Calculated properties

formula, symmetry, system, functional, remark, (+/-) thermodynamic transition level above the valence band edge [eV]
monoclinic HfO2, P21/c, La on Hf's site next to S on O's site, r²SCAN, a level of La_Hf–S_O may be missing, 1.51